InGa3AlAs5 (space group P1), neutral Cu interstitial, 30-atom cell | DFT (PBE) | maximum atomic displacement in the host lattice 0.070 Å
MoP (space group P3m1), neutral P interstitial, 36-atom cell | DFT (PBEsol) | maximum atomic displacement in the host lattice 0.323 Å
InScO3 (space group P63/mmc), neutral O interstitial, 30-atom cell | DFT (PBE) | maximum atomic displacement in the host lattice 0.662 Å
Hf2TiCN2 (space group Imm2), neutral interstitial B, 30 atoms/cell | DFT (PBE) | maximum atomic displacement in the host lattice 0.574 Å
Ba2SbVO6 (space group P4/mmm), neutral interstitial Cu, 30 atoms/cell | DFT (PBE) | maximum atomic displacement in the host lattice 0.485 Å
TaNb2N3 (space group P-6m2), neutral interstitial C, 24 atoms/cell | DFT (PBEsol) | maximum atomic displacement in the host lattice 0.700 Å
InGa7Se8 (space group P3m1), neutral interstitial H, 48 atoms/cell | PBE+D3(BJ) | maximum atomic displacement in the host lattice 0.397 Å
InGaAl2N4 (space group Pm), neutral interstitial N, 32 atoms/cell | DFT (PBE) | maximum atomic displacement in the host lattice 0.763 Å
TaMoS2Se2 (space group P-6m2), neutral interstitial Cu, 24 atoms/cell | PBE+D3(BJ) | maximum atomic displacement in the host lattice 0.239 Å
In2SeS (space group R3m), neutral In interstitial, 28-atom cell | PBE+D3(BJ) | maximum atomic displacement in the host lattice 0.511 Å
bridgmanite (MgSiO3), neutral O monovacancy (3-fold site), 40 atoms/cell | DFT (PBEsol) | maximum atomic displacement in the host lattice 0.115 Å
NaAuF4 (space group I4/mcm), neutral F monovacancy, 24 atoms/cell | DFT (r2SCAN) | maximum atomic displacement in the host lattice 0.197 Å
monoclinic ZrO2 (space group P21/c), neutral interstitial H, 24 atoms/cell | DFT (PBE) | maximum atomic displacement in the host lattice 0.305 Å
WMoTe4 (space group Pmma), neutral interstitial Mo, 24 atoms/cell | rev-vdW-DF2 | maximum atomic displacement in the host lattice 0.475 Å
Hf3ZnN (space group Cmcm), neutral Hf monovacancy (14-fold site), 30 atoms/cell | DFT (r2SCAN) | maximum atomic displacement in the host lattice 0.147 Å
CoNiSi4 (space group R-3m), neutral interstitial O, 24 atoms/cell | DFT (PBEsol) | maximum atomic displacement in the host lattice 0.491 Å
YScSi2O7 (space group C2), neutral interstitial O, 33 atoms/cell | DFT (r2SCAN) | maximum atomic displacement in the host lattice 0.830 Å
Ti5Ge3 (space group P63/mcm), neutral Ti interstitial, 32-atom cell | DFT (PBE) | maximum atomic displacement in the host lattice 0.254 Å
HfZrN2 (space group P-6m2), neutral interstitial N, 36 atoms/cell | DFT (PBE) | maximum atomic displacement in the host lattice 0.661 Å
rock-salt CsF (space group Fm-3m), neutral interstitial H, 32 atoms/cell | DFT (PBEsol) | maximum atomic displacement in the host lattice 0.970 Å
Sn2GeSiO8 (space group Cmmm), neutral interstitial H, 24 atoms/cell | DFT (PBEsol) | maximum atomic displacement in the host lattice 0.306 Å
In2Ga2AlAs5 (space group Cm), neutral interstitial As, 30 atoms/cell | DFT (PBE) | maximum atomic displacement in the host lattice 1.128 Å
Sr2CuO3 (space group Immm), neutral O monovacancy (next to 1 Cu), 30 atoms/cell | DFT (PBE) | maximum atomic displacement in the host lattice 0.210 Å
GaAl3As4 (space group Amm2), neutral interstitial F, 32 atoms/cell | DFT (PBEsol) | maximum atomic displacement in the host lattice 0.333 Å